Computed values

| Compound | System | Theory | Remark | Result |
|---|---|---|---|---|
| slab model of the antipolar orthorhombic Pbca HfO₂ (011) surface (free-standing, 5 cation layers) | Miller indices referred to a 10.0 × 5.2 × 5.0 Å cell, clean surface | r2SCAN on r2SCAN+rVV10 geometries | not checked against measurements; it may have no barrier to the lower form; only metastable | surface energy (mean of both faces) 1.9 J/m²; energy relative to the bulk monoclinic (P21/c) phase 915.1 meV per cation; magnitude of the difference between its faces' vacuum levels 0.00 eV |
| free-standing (011) slab of polar orthorhombic (Pca21) Hf₀.₅Zr₀.₅O₂ with 6 cation layers | c-axis polarization, alternating hafnium and zirconium planes, uptake of 1 OH⁻ per 37 Å² on the positive face and as many H⁺ on the negative face | HSE06 on r2SCAN+rVV10 geometries | not checked against measurements | surface energy (mean of both faces, relative to the crystal and free H2O at 0 K) 1.1 J/m²; energy relative to the bulk monoclinic (P21/c) phase and free H2O at 0 K 493.3 meV per cation; energy of the crystal that it was cut from relative to the bulk monoclinic (P21/c) phase 66.5 meV per cation; energy change from the bare film (per pair of charges put on the faces, taking up H2O, negative if favorable) -2.944 eV |
| unsupported 5-cation-layer ZrO₂ (101) slab cleaved from the tetragonal P42/nmc phase | indices for (a, b, c) = (3.6, 3.6, 5.2) Å, 3 H₂O(ads) per 45 Å² on each side | PBEsol on r2SCAN+rVV10 geometries | the same calculation in r2SCAN+rVV10 missed its lab check | surface energy (mean of both faces, relative to the crystal and free H2O at 0 K) 0.0 J/m²; energy change from the bare film (per H2O taken up, negative if favorable) -1.170 eV |